The 121Sb Mössbauer spectrum of Ca2Ni3PdSb4 (space group P-4m2) was studied in r2SCAN, where its average Mössbauer isomer shift (IS) referenced to InSb equals 0.92 mm/s. The 121Sb Mössbauer spectrum of PrNiSb2 (space group P4/nmm) was studied in r2SCAN, where its average Mössbauer isomer shift (IS) referenced to InSb equals 0.22 mm/s. 121Sb Mössbauer spectroscopy of monoclinic LaPd₃Sb₂ (space group C2/m, #12) was studied in r2SCAN, where its average Mössbauer isomer shift (IS) referenced to InSb equals 1.67 mm/s. The 121Sb Mössbauer spectrum of Y5Sb4Te (space group I4/mmm) was studied in r2SCAN+rVV10, where its average Mössbauer isomer shift (IS) referenced to InSb equals 1.56 mm/s.